Computed values

bare tungsten(110), reaction Mo(C6H6)2 → C12H11Mo* + H* (by C-H scission) at a full inhibitor layer of bis(dimethylamino)dimethylsilane (bound by SiMe2(NMe2)2 → SiC4H12N* + C2H6N*; 1.3 per nm²), less one molecule per cell,, lateral cell area: 1.48 nm² | r2SCAN+rVV10 | Bader charge on the reacting W atom in the transition state 0.33 e | Bader charge on the reacting C atom in the transition state -0.47 e | Bader charge on the reacting H atom in the transition state -0.18 e
bare ruthenium(0001), reaction MoCl5 → MoCl5* (between the inhibitors) at a full inhibitor layer of butanethiol (bound by BuSH → C4H9S* + ½ H2; 5.7 per nm²), less one molecule per cell,, at a gas pressure of 10 Pa, in a 1.57 nm² simulation cell | transition-state theory on r2SCAN+rVV10 (remark: not checked against measurements; from a constrained structure, not a true saddle; the adsorbed precursor is ionized, so this holds only at about one per cell; the inhibitors move aside, over an unknown barrier; the top may be a constrained point on the way into the layer; with estimated vibrations) | Arrhenius parameter E_a for the rate constant from the adsorbed state at 400 °C 0.40 eV | log10 of the frequency factor for reaction of the adsorbed molecule in s⁻¹ at 400 °C 12.2 | base-10 logarithm of the unimolecular rate constant from the adsorbed state in s⁻¹ at 400 °C 9.2
amorphous InGaZnO4 (cooled at 3 K/ps), O atom (bonded to 1 In, 1 Ga and 1 Zn at 1.84 to 2.17 Å), defect-free, quenched sample 8 | HSE06 on r2SCAN geometries (remark: such values missed their lab check; a learned potential made the glass) | ¹⁷O quadrupolar coupling constant C_Q -3.79 MHz
a-Si3N4 slab terminated by NH2 (4.3 nm⁻²) and NH (4.3 nm⁻²), dichlorodimethylsilane adsorbed, lateral cell area: 1.16 nm² | transition-state theory on rev-vdW-DF2//r2SCAN+rVV10 (remark: not checked against measurements; one patch of a glass that a learned potential made; the slab has a lower form) | log10 of the molecular desorption rate constant in s⁻¹ at 150 °C 12.6